Simulation summary

We ran r2SCAN on r2SCAN+rVV10 geometries on a surface O atom (bonded to 2 Zn, and to Hf of the adsorbate; accepting an H bond from O; 1.7 Å below the adsorbate-free surface's top heavy atom) beside intact adsorbed HfCl4 on amorphous InGaZnO4 with 6.9 OH per nm² (coverage 0.86 per nm²) (remark: one small patch, and a learned potential made the glass; the surface is metastable, as it has a lower form; a bond of the surface opens) and found that its ground-state QTAIM charge of O is -1.26 e and its O Bader charge (core-hole state, incl. hole charge) is -0.79 e.